Task: estimate the DFT-HSE06 result for CsVCl6 (space group F-43m).
Answer: calculated largest eigenvalue gap in the neighborhood of the Fermi level 2.048 eV and calculated gap between the highest occupied and lowest unoccupied levels 2.048 eV

Task: estimate the DFT-PBEsol result for MgZr2Ti (110) (space group P4/mmm) (4.3 Å slab) (remark: doubtful).
Answer: D(E) averaged from about 0.2 eV below to about 0.2 eV above EF 1.259 states/eV per atom

Q: What does WC give for a Sb_{Bi} center in trirutile MgBi2O6 (1 out of 8)?
A: The substitution energy E_sub is -1.96 eV.

Q: What does HISS give for LiCu2AgO4 (space group Pmm2) (remark: doubtful: a missing or small moment may come from starting with too little spin, or none)?
A: The calculated bandgap is 0.00 eV.